Q: What does hybrid DFT (HSE06) give for Co<sub>6</sub>GaAl<sub>5</sub> (#65)?
A: The N(E) within ~0.4 eV of E<sub>F</sub> is 0.262 states/eV per atom.

Q: What does hybrid DFT (HSE06) give for Sn<sub>2</sub>GePb<sub>5</sub> (#44)?
A: The N(E) within ~0.4 eV of E<sub>F</sub> is 0.181 states/eV per atom.

Task: estimate the MS-PBEl result for Au2SnSb (P4/mmm) (remark: doubtful: the k-mesh, or the interpolation on it, may be too coarse).
Answer: N(E) within ~0.4 eV of E<sub>F</sub> 0.436 states/eV per atom

Q: What does BEEF-vdW give for CoPd2 (Immm) (spins up-up-down-down)?
A: The N(E) within ~0.4 eV of E<sub>F</sub> is 1.323 states/eV per atom and the maximum local spin moment is 2.066 μB.